DFT results

crystal & system & theory & d_min(Li–As), q = -1 [angstrom] & displacement of Li from the lattice site in charge state -1 [angstrom] & d_min(Li–As), q = -2 [angstrom] & displacement of Li from the lattice site in charge state -2 [angstrom] \\
\hline
CuAu-ordered GaAlAs₂ & Li_Ga, ordered phase of the alloy & DFT (r2SCAN) & 2.43 & 0.02 & 2.43 & 0.03 \\